Q: What does HSE06 hybrid DFT give for the point defect B$_{As}$ in CuAu-ordered Ga$_{0.5}$Al$_{0.5}$As (P$\bar{4}$m2) (ordered phase of the alloy)?
A: The distance from the B atom to its nearest neighbour, Al (charge 0) is 2.09 Å, the displacement of the B atom from the lattice site (charge 0) is 0.06 Å, the distance from the B atom to its nearest neighbour, Al (charge -1) is 2.10 Å, the displacement of the B atom from the lattice site (charge -1) is 0.05 Å, the distance from the B atom to its nearest neighbour, Ga (charge -2) is 2.08 Å and the displacement of the B atom from the lattice site (charge -2) is 0.02 Å.